Calculated properties

Mn2CrVSe6 in R3
functional: DFT (r2SCAN)
EFG tensor eigenvalue V_zz for Cr: 0.31 ×10²¹ V/m²
Cr quadrupolar asymmetry parameter η_Q: 0.00
Cr quadrupolar coupling constant C_Q (absolute value): 1.12 MHz
highest nuclear quadrupole resonance frequency of chromium: 0.559 MHz
EFG tensor eigenvalue V_zz for V: 0.82 ×10²¹ V/m²
V quadrupolar asymmetry parameter η_Q: 0.00

ZrMo2O8 in P-3m1
functional: DFT (r2SCAN)
EFG tensor eigenvalue V_zz for Zr: 0.80 ×10²¹ V/m²
Zr quadrupolar asymmetry parameter η_Q: 0.01
Zr quadrupolar coupling constant C_Q (absolute value): 3.39 MHz
highest nuclear quadrupole resonance frequency of zirconium: 1.02 MHz
EFG tensor eigenvalue V_zz for Mo: -0.62 ×10²¹ V/m²
Mo quadrupolar asymmetry parameter η_Q: 0.01

TiMo2Se2S4 in P3m1
functional: r2SCAN+rVV10
EFG tensor eigenvalue V_zz for Ti: -5.45 ×10²¹ V/m²
Ti quadrupolar asymmetry parameter η_Q: 0.00
Ti quadrupolar coupling constant C_Q (absolute value): 32.6 MHz
highest nuclear quadrupole resonance frequency of titanium: 6.98 MHz

Pd2PtGe in Fmmm
functional: DFT (r2SCAN)
EFG tensor eigenvalue V_zz for Ge: -6.42 ×10²¹ V/m²
Ge quadrupolar asymmetry parameter η_Q: 0.21
Ge quadrupolar coupling constant C_Q (absolute value): 30.4 MHz
highest nuclear quadrupole resonance frequency of germanium: 5.06 MHz

SrIr4Si3 in P4/mmm
functional: DFT (r2SCAN)
EFG tensor eigenvalue V_zz for Sr: -7.17 ×10²¹ V/m²
Sr quadrupolar asymmetry parameter η_Q: 0.00
Sr quadrupolar coupling constant C_Q (absolute value): 52.9 MHz
highest nuclear quadrupole resonance frequency of strontium: 8.81 MHz

SrBe2(PO4)2 in P2_1/c
functional: DFT (r2SCAN)
EFG tensor eigenvalue V_zz for Sr: 5.59 ×10²¹ V/m²
Sr quadrupolar asymmetry parameter η_Q: 0.39
Sr quadrupolar coupling constant C_Q (absolute value): 41.2 MHz
highest nuclear quadrupole resonance frequency of strontium: 6.78 MHz

ZrNBr in R-3m
functional: r2SCAN+rVV10
EFG tensor eigenvalue V_zz for Zr: 3.32 ×10²¹ V/m²
Zr quadrupolar asymmetry parameter η_Q: 0.00
Zr quadrupolar coupling constant C_Q (absolute value): 14.1 MHz
highest nuclear quadrupole resonance frequency of zirconium: 4.24 MHz
EFG tensor eigenvalue V_zz for N: -0.84 ×10²¹ V/m²
N quadrupolar asymmetry parameter η_Q: 0.00

Zr2CuGa2 in C2/m
functional: DFT (r2SCAN)
EFG tensor eigenvalue V_zz for Cu: 1.96 ×10²¹ V/m²
Cu quadrupolar asymmetry parameter η_Q: 0.04
Cu quadrupolar coupling constant C_Q (absolute value): 10.4 MHz
highest nuclear quadrupole resonance frequency of copper: 5.20 MHz

La3PtCu in P-1
functional: DFT (r2SCAN)
EFG tensor eigenvalue V_zz for Cu: 6.67 ×10²¹ V/m²
Cu quadrupolar asymmetry parameter η_Q: 0.64
Cu quadrupolar coupling constant C_Q (absolute value): 35.5 MHz
highest nuclear quadrupole resonance frequency of copper: 18.9 MHz

Mg2CuAu8 in Immm
functional: DFT (r2SCAN)
EFG tensor eigenvalue V_zz for Mg: -1.21 ×10²¹ V/m²
Mg quadrupolar asymmetry parameter η_Q: 0.26
Mg quadrupolar coupling constant C_Q (absolute value): 5.83 MHz
highest nuclear quadrupole resonance frequency of magnesium: 1.73 MHz
EFG tensor eigenvalue V_zz for Cu: 1.00 ×10²¹ V/m²
Cu quadrupolar asymmetry parameter η_Q: 0.12

BaPa2N4 in Fd-3m
functional: DFT (r2SCAN)
EFG tensor eigenvalue V_zz for Ba: 0.00 ×10²¹ V/m²
EFG tensor eigenvalue V_zz for Pa: -79.4 ×10²¹ V/m²
Pa quadrupolar asymmetry parameter η_Q: 0.00
EFG tensor eigenvalue V_zz for N: -0.147 ×10²¹ V/m²
N quadrupolar asymmetry parameter η_Q: 0.00
N quadrupolar coupling constant C_Q (absolute value): 0.073 MHz

Pd8In2P in P4/mmm
functional: DFT (r2SCAN)
EFG tensor eigenvalue V_zz for In: -0.11 ×10²¹ V/m²
In quadrupolar asymmetry parameter η_Q: 0.00
In quadrupolar coupling constant C_Q (absolute value): 1.96 MHz
highest nuclear quadrupole resonance frequency of indium: 0.327 MHz
EFG tensor eigenvalue V_zz for P: -0.06 ×10²¹ V/m²
P quadrupolar asymmetry parameter η_Q: 0.00

Rb4Ag2BiSb in Amm2
functional: r2SCAN+rVV10
EFG tensor eigenvalue V_zz for Sb: -9.84 ×10²¹ V/m²
Sb quadrupolar asymmetry parameter η_Q: 0.81
Sb quadrupolar coupling constant C_Q (absolute value): 129 MHz
highest nuclear quadrupole resonance frequency of antimony: 35.3 MHz

Y6Ge2AsTe3 in C2/m
functional: r2SCAN+rVV10
EFG tensor eigenvalue V_zz for Ge: 0.95 ×10²¹ V/m²
Ge quadrupolar asymmetry parameter η_Q: 0.23
Ge quadrupolar coupling constant C_Q (absolute value): 4.50 MHz
highest nuclear quadrupole resonance frequency of germanium: 0.747 MHz
EFG tensor eigenvalue V_zz for As: 1.00 ×10²¹ V/m²
As quadrupolar asymmetry parameter η_Q: 0.80

Ba2Ag2CoO2Se2 in I4/mmm
functional: DFT (r2SCAN)
EFG tensor eigenvalue V_zz for Co: -2.03 ×10²¹ V/m²
Co quadrupolar asymmetry parameter η_Q: 0.16
Co quadrupolar coupling constant C_Q (absolute value): 20.7 MHz
highest nuclear quadrupole resonance frequency of cobalt: 4.41 MHz
EFG tensor eigenvalue V_zz for O: 7.57 ×10²¹ V/m²
O quadrupolar asymmetry parameter η_Q: 0.36

Cs4SrGe3Se9 in R3
functional: r2SCAN+rVV10
EFG tensor eigenvalue V_zz for Sr: -0.39 ×10²¹ V/m²
Sr quadrupolar asymmetry parameter η_Q: 0.00
Sr quadrupolar coupling constant C_Q (absolute value): 2.87 MHz
highest nuclear quadrupole resonance frequency of strontium: 0.479 MHz
EFG tensor eigenvalue V_zz for Ge: -5.69 ×10²¹ V/m²
Ge quadrupolar asymmetry parameter η_Q: 0.96

RbNpS2 in R-3m
functional: r2SCAN+rVV10
EFG tensor eigenvalue V_zz for Rb: -5.66 ×10²¹ V/m²
Rb quadrupolar asymmetry parameter η_Q: 0.03
Rb quadrupolar coupling constant C_Q (absolute value): 18.3 MHz
highest nuclear quadrupole resonance frequency of rubidium: 9.14 MHz
EFG tensor eigenvalue V_zz for S: -0.186 ×10²¹ V/m²
S quadrupolar asymmetry parameter η_Q: 0.05

FePd4Zn3 in P4/mmm
functional: DFT (r2SCAN)
EFG tensor eigenvalue V_zz for Fe: 3.23 ×10²¹ V/m²
Fe quadrupolar asymmetry parameter η_Q: 0.00

KSbP2S6 in P2_1
functional: DFT (r2SCAN)
EFG tensor eigenvalue V_zz for K: -0.43 ×10²¹ V/m²
K quadrupolar asymmetry parameter η_Q: 0.69
K quadrupolar coupling constant C_Q (absolute value): 0.622 MHz
highest nuclear quadrupole resonance frequency of potassium: 0.334 MHz
EFG tensor eigenvalue V_zz for Sb: -16.3 ×10²¹ V/m²
Sb quadrupolar asymmetry parameter η_Q: 0.12

SrRh4Zn8 in I4/mmm
functional: DFT (r2SCAN)
EFG tensor eigenvalue V_zz for Sr: 4.72 ×10²¹ V/m²
Sr quadrupolar asymmetry parameter η_Q: 0.00
Sr quadrupolar coupling constant C_Q (absolute value): 34.8 MHz
highest nuclear quadrupole resonance frequency of strontium: 5.80 MHz
EFG tensor eigenvalue V_zz for Rh: -12.6 ×10²¹ V/m²
Rh quadrupolar asymmetry parameter η_Q: 0.23

Al2CrS4 in Fd-3m
functional: DFT (r2SCAN)
EFG tensor eigenvalue V_zz for Al: -0.30 ×10²¹ V/m²
Al quadrupolar asymmetry parameter η_Q: 0.00
Al quadrupolar coupling constant C_Q (absolute value): 1.05 MHz
highest nuclear quadrupole resonance frequency of aluminum: 0.316 MHz
EFG tensor eigenvalue V_zz for Cr: 0.00 ×10²¹ V/m²
EFG tensor eigenvalue V_zz for S: 0.23 ×10²¹ V/m²

KLiSnF6 in P-31c
functional: DFT (r2SCAN)
EFG tensor eigenvalue V_zz for K: -1.57 ×10²¹ V/m²
K quadrupolar asymmetry parameter η_Q: 0.00
K quadrupolar coupling constant C_Q (absolute value): 2.30 MHz
highest nuclear quadrupole resonance frequency of potassium: 1.15 MHz
EFG tensor eigenvalue V_zz for Li: -0.038 ×10²¹ V/m²
Li quadrupolar asymmetry parameter η_Q: 0.00

Y3MgAgAu2Cd2 in Amm2
functional: DFT (r2SCAN)
EFG tensor eigenvalue V_zz for Cd: -3.21 ×10²¹ V/m²
Cd quadrupolar asymmetry parameter η_Q: 0.74

Ba2FeAs2O6 in C2/m
functional: r2SCAN+U
EFG tensor eigenvalue V_zz for As: -25.0 ×10²¹ V/m²
As quadrupolar asymmetry parameter η_Q: 0.12
As quadrupolar coupling constant C_Q (absolute value): 188 MHz
highest nuclear quadrupole resonance frequency of arsenic: 94.3 MHz